Simulation summary

Task: estimate the HSE result for tetragonal Mo-Co-Al compound MoCoAl₅ [P4/mmm].
Answer: net magnetization 0.12 μB per atom

Task: estimate the r²SCAN result for tetragonal Sc-Zn-Al compound Sc₃ZnAl₂ [P4/mmm] ((110)-plane biaxial strain: +3%, cell clamped out of plane).
Answer: electronic DOS in a window of about ±0.2 eV centered on the Fermi energy 0.528 states/eV per atom, strain energy E_s 20.67 meV per atom and mean in-plane normal stress in the tension-positive convention 5.422 GPa